Computed values

Compound, Symmetry, Functional, Result
ordered RbHg0.5Zn0.5F3, "Fm-3m, cubic", r²SCAN, electron density of states mass 0.47 m_e; effective density of conduction states at 300 K 8e+18 per cm³; hole mass 1.1 m_e; hole density of states mass 7.2 m_e; effective density of valence states at 300 K 4.8e+20 per cm³; distance to the next valence band 0.00 eV
TbIrIn, "P-62m, hexagonal", r²SCAN, wavelength (dip in reflectance) 540 nm; reflectance (dip in reflectance) 46 %
YAgMgTe3, "P2_1/m, monoclinic", r2SCAN+rVV10, bulk over shear modulus 2.33; longitudinal sound speed 3.50 km/s; transverse sound speed 1.83 km/s; mean sound speed 2.05 km/s; Debye temperature 203 K; minimum lattice thermal conductivity 0.44 W/(m K)
Ca2Ir5Si4, "Fmmm, orthorhombic", r²SCAN, mean Bader charge (Ca) 1.47 e; mean Bader charge (Ir) -1.55 e; mean Bader charge (Si) 1.20 e
HfNbAu6, "C2/m, monoclinic", r²SCAN, volume 18 Å³/atom
Rb2GeBr4, "I4/mmm, tetragonal", r2SCAN+rVV10, formation energy -1.4 eV/atom
Hf2Ru5GaB2, "P4/mbm, tetragonal", r²SCAN, absorption of a small sphere in water (400 to 700 nm) 8.9 μm²/μm³; absorption of a small sphere in water (700 to 1350 nm) 6.5 μm²/μm³
La3Rh2Pd2Ge4, Immm, r²SCAN, interband ε2 (0.5 eV) 72; interband ε2 (0.75 eV) 46; interband ε2 (1 eV) 34; interband ε2 (1.25 eV) 22; interband ε2 (1.5 eV) 17; interband ε2 (2 eV) 9.8
Na3MnRh3S8, "R-3m, rhombohedral", r²SCAN, largest spin moment within a sphere 3.12 μB
Ti4SnC2Bi, "P-6m2, hexagonal", r²SCAN, "electrons per atom (filled shells, Ti 3d) 2.9; band centre from the Fermi level (filled shells, Ti 3d) -2.57 eV; electrons per atom (filled shells, Sn 5s) 1.5; band centre from the Fermi level (filled shells, Sn 5s) -7.67 eV; electrons per atom (filled shells, Sn 5p) 2.9; band centre from the Fermi level (filled shells, Sn 5p) -3.36 eV"
Pd2Pt2Cu5, "P-1, triclinic", r²SCAN, elastic constant (C11) 276 GPa; elastic constant (C12) 161 GPa; elastic constant (C13) 121 GPa; elastic constant (C22) 283 GPa; elastic constant (C23) 137 GPa; elastic constant (C33) 308 GPa
Ba3Ge2Bi, "Pmc2_1, orthorhombic", r²SCAN, mean Bader basin volume (Ba) 32.1 Å³; mean Bader basin volume (Ge) 34.5 Å³; mean Bader basin volume (Bi) 61.0 Å³
C30H36Br2N2O4, "P-1, triclinic", r2SCAN+rVV10, calculated least direct gap 1.99 eV
CsZnMoF6, Imma, r2SCAN+U shifted to the HSE06 gap, refractive index at 589 nm (along a) 1.57; refractive index at 589 nm (along b) 1.55; refractive index at 589 nm (along c) 1.56
PrSmBr5, P21/m, r2SCAN+rVV10, nearest neighbours (Sm–Br) 2.92 Å; nearest neighbours (Pr–Br) 3.01 Å
Zr6AgAu, Pm-3, r²SCAN, elastic constant (C11) 209 GPa; elastic constant (C12) 67.1 GPa; elastic constant (C44) 34.8 GPa